Computed values

Q: What does DFT-HSE06 give for NbRbCs$_2$OF$_5$ [I4mm] (remark: doubtful: it includes the strain energy of another functional's geometry)?
A: The E$_f$ is -2.85 eV/atom.

Q: What does vdW-DF-cx give for MoLuN$_3$ [R3c] (remark: doubtful: it includes the strain energy of another functional's geometry)?
A: The E$_f$ is -1.26 eV/atom.

Q: What does DFT-r2SCAN give for Fr3K2AgSbP [R3m]?
A: The E$_f$ is -0.41 eV/atom.

Q: What does DFT-HSE06 give for PdNi$_3$Pt$_4$Mg [Fmm2] (remark: doubtful)?
A: The E$_f$ is -0.42 eV/atom.

Q: What does PET-MAD-S 1.6 (machine-learned potential) give for Ag$_5$Sc [F$\bar{4}$3m]?
A: The E$_f$ is -0.06 eV/atom.

Task: estimate the SCAN+rVV10 result for CoCuSi [P$\bar{6}$2m] (remark: doubtful: it includes the strain energy of another functional's geometry).
Answer: E$_f$ -0.23 eV/atom

Q: What does DFT (LDA) give for Ir$_2$TaTi [P4/mmm] (remark: doubtful: it includes the strain energy of another functional's geometry)?
A: The E$_f$ is -0.72 eV/atom.

Task: estimate the BEEF-vdW result for AuCu$_2$La [Cmcm].
Answer: E$_f$ -0.35 eV/atom

Task: estimate the DFT-PBEsol result for Mo$_3$VGe$_8$ [Immm].
Answer: E$_f$ -0.25 eV/atom

Task: estimate the DFT-PBEsol result for Ba4Sn3SiGe4 [P1].
Answer: E$_f$ -0.54 eV/atom

Q: What does rev-vdW-DF2 give for ordered WS$_{0.5}$Te$_{1.5}$ [Pm]?
A: The E$_f$ is -0.22 eV/atom.

Task: estimate the MS1 result for Zn$_8$N$_4$H$_3$F [C222].
Answer: E$_f$ 0.04 eV/atom

Q: What does DFT-PBEsol give for Cd2SnSe2S2 [P1]?
A: The E$_f$ is -0.47 eV/atom.

Q: What does DFT-HSE06 give for Mo$_6$NbTaTi [Fmm2] (remark: doubtful: it includes the strain energy of another functional's geometry)?
A: The E$_f$ is -0.07 eV/atom.

Q: What does OFR2 give for Ir$_4$Fe$_{11}$Mn [Pm$\bar{3}$m] (remark: doubtful: it includes the strain energy of another functional's geometry)?
A: The E$_f$ is -0.01 eV/atom.

Task: estimate the DFT-HSE06 result for Al$_6$Ni$_3$Co$_2$Ru [Pmm2].
Answer: E$_f$ -0.71 eV/atom

Q: What does SevenNet-l3i5 (machine-learned potential) give for Pb$_2$CsF$_5$ [I4/mmm]?
A: The E$_f$ is -2.49 eV/atom.

Task: estimate the SG4 result for rhombohedral FrICl2 [R-3m].
Answer: E$_f$ -1.13 eV/atom

Task: estimate the r2SCAN+rVV10 result for Sn$_3$InAg$_2$Zr$_2$ [Fmmm].
Answer: E$_f$ -0.28 eV/atom

Q: What does DFT-r2SCAN give for WYN$_3$ [Ama2]?
A: The E$_f$ is -1.20 eV/atom.

Task: estimate the mBEEF result for Al$_8$Cu$_2$AgNi$_3$ [Pm] (remark: doubtful: it includes the strain energy of another functional's geometry).
Answer: E$_f$ -0.26 eV/atom

Task: estimate the DFT-HSE06 result for Bi$_2$Ti [I4/mcm] (remark: doubtful: it includes the strain energy of another functional's geometry).
Answer: E$_f$ -0.19 eV/atom

Task: estimate the DFT-HSE06 result for Sn$_3$CdTe$_4$ [P4/mmm] (remark: doubtful: it includes the strain energy of another functional's geometry).
Answer: E$_f$ -0.30 eV/atom

Task: estimate the DFT-HSE06 result for NbEuNaKO$_5$ [P4/nmm] (remark: doubtful: it includes the strain energy of another functional's geometry).
Answer: E$_f$ -2.60 eV/atom